First-principles data

Crystal & Space group & System & Method & Remark & Result \\
\hline
sapphire (Al$_2$O$_3$) & - & Si–Si defect pair ($\mathrm{Si_{Al}}$–$\mathrm{Si_{Al}}$), charge -1, spin 1/2, about C3 symmetry, nucleus: Al with 6 O at 1.84 to 2.03 Å, 3.16 Å from the atom with the most spin, mean of 3 alike & r²SCAN on HSE06 geometries & this charge is never the stable one & aluminum-27 nuclear quadrupole coupling eQV_zz/h 2.36 MHz; N↑ − N↓ in the atom's Voronoi cell 0.003 electrons \\
wurtzite AlN & P63mc & Sc on Al's site next to a vacancy of Al, charge -1, spin 1, about Cs symmetry, nucleus: Al with 4 N at 1.87 to 1.90 Å, 1.87 Å from the atom with the most spin, mean of 2 alike & HSE06 & - & aluminum-27 nuclear quadrupole coupling eQV_zz/h 3.56 MHz; asymmetry parameter of the electric-field-gradient (EFG) tensor 0.78; N↑ − N↓ in the atom's Voronoi cell 0.000 electrons; s-orbital spin population in the atom's PAW sphere -0.003 electrons; p contribution to the site's PAW-sphere spin magnetisation -0.005 electrons; integrated d spin density inside the atomic PAW sphere 0.004 electrons \\